Calculated properties

Q: What does r2SCAN with semicore states give for an O atom (bonded to 2 In and 2 Zn at 1.90 to 2.25 Å) in low-density amorphous InGaZnO4 (4.75 g/cm³) (pristine structure from quench run 8) (remark: such values missed their lab check; a learned potential made the glass)?
A: The electric quadrupole coupling constant C_Q of the O-17 nucleus is -1.81 MHz.

Task: estimate the HSE06 on r2SCAN geometries result for an O atom (bonded to 3 In; 3.68 Å from the defect) at an O vacancy (charge +2; the missing O was bonded to 2 In and 1 Zn; nearest metals In at 2.2 Å, Zn at 2.4 Å, In at 2.4 Å, In at 3.1 Å and Zn at 3.2 Å) in amorphous In-Ga-Zn-O (In:Ga:Zn = 2:1:1) (remark: such values missed their lab check; a learned potential made the glass).
Answer: electric quadrupole coupling constant C_Q of the O-17 nucleus 5.93 MHz